## ScZr2MgN (P4/mmm, #123), +2.4% equibiaxial strain in (001)
PET-OMat-S (machine-learned potential) results
lowest optical phonon at the zone centre (negative if imaginary): 165.2 cm⁻¹

## Cs2SeI4 (I4/mmm), on the lattice of Cs2TeI4
r²SCAN results
lowest optical phonon at the zone centre (negative if imaginary): 16.83 cm⁻¹

## 4H hexagonal Ag, uniaxially strained by +2.4% along [11-20], zero transverse strain
EAM (force field) results
lowest optical phonon at the zone centre (negative if imaginary): 48.91 cm⁻¹

## Mg2Pt3Zn3 (Amm2, #38)
PET-MAD-S 1.6 (machine-learned potential) results
lowest optical phonon at the zone centre (negative if imaginary): 63.39 cm⁻¹